Simulation summary

## AuAlTe2 [Ibam]
r²SCAN+rVV10 results
crystal density: 6.80 g/cm3
E_hull (compound itself excluded from the hull): 7 meV per atom
cohesive energy per atom: 3.48 eV atom⁻¹

## Mg3CdTe4 [P-4m2]
r²SCAN+rVV10 results
crystal density: 4.29 g/cm3
E_hull (compound itself excluded from the hull): 2 meV per atom
cohesive energy per atom: 3.00 eV atom⁻¹

## Li6Os8Ir7 [P-3m1]
DFT-r2SCAN results
crystal density: 16.71 g/cm3
E_hull (compound itself excluded from the hull): 51 meV per atom
cohesive energy per atom: 6.03 eV atom⁻¹
DOS at the Fermi level: 0.67 per eV per atom

## Cs3KO [P6_3/mmc]
DFT-r2SCAN results
crystal density: 2.70 g/cm3
E_hull (compound itself excluded from the hull): 137 meV per atom
cohesive energy per atom: 1.72 eV atom⁻¹

## CaBeP2 [Pnma]
DFT-r2SCAN results
crystal density: 2.69 g/cm3
E_hull (compound itself excluded from the hull): 50 meV per atom
cohesive energy per atom: 4.02 eV atom⁻¹
DOS at the Fermi level: 0.01 per eV per atom

## MgRh2TiO6 [Pc]
r²SCAN+U results
crystal density: 6.20 g/cm3
E_hull (compound itself excluded from the hull): 53 meV per atom

## ScNbN2 [P2_1/m], without spin polarization
DFT-r2SCAN results
crystal density: 6.30 g/cm3
cohesive energy per atom: 6.75 eV atom⁻¹
DOS at the Fermi level: 0.321 per eV per atom

## Mg5Al16O3 [I4/mmm]
DFT-PBEsol results
crystal density: 2.74 g/cm3
E_hull (compound itself excluded from the hull): 64 meV per atom
DOS at the Fermi level: 0.32 per eV per atom

## MnFeSi3 [P-4c2]
DFT-r2SCAN results
crystal density: 5.32 g/cm3
E_hull (compound itself excluded from the hull): 178 meV per atom
cohesive energy per atom: 4.50 eV atom⁻¹
DOS at the Fermi level: 0.29 per eV per atom

## MgCoAl4 [Cmcm]
DFT-r2SCAN results
crystal density: 3.30 g/cm3
cohesive energy per atom: 3.62 eV atom⁻¹
DOS at the Fermi level: 0.392 per eV per atom

## ScIn5Se3S6 [P6_3cm]
r²SCAN+rVV10 results
crystal density: 4.96 g/cm3
E_hull (compound itself excluded from the hull): 64 meV per atom
cohesive energy per atom: 3.85 eV atom⁻¹

## Li8TaNb7O24 [R3]
DFT-r2SCAN results
crystal density: 4.99 g/cm3
E_hull (compound itself excluded from the hull): 0 meV per atom
cohesive energy per atom: 6.16 eV atom⁻¹

## Zn4PdO5 [P4_2/mmc]
DFT-r2SCAN results
crystal density: 6.21 g/cm3
E_hull (compound itself excluded from the hull): 31 meV per atom
cohesive energy per atom: 3.81 eV atom⁻¹

## CuAsTeSe [Pnma]
r²SCAN+rVV10 results
crystal density: 5.90 g/cm3
cohesive energy per atom: 3.18 eV atom⁻¹

## MgHg3As16 [P1]
DFT-r2SCAN results
crystal density: 6.02 g/cm3
cohesive energy per atom: 2.49 eV atom⁻¹

## BaGa2H [P3m1]
DFT-PBEsol results
crystal density: 5.64 g/cm3
E_hull (compound itself excluded from the hull): 87 meV per atom
DOS at the Fermi level: 0.56 per eV per atom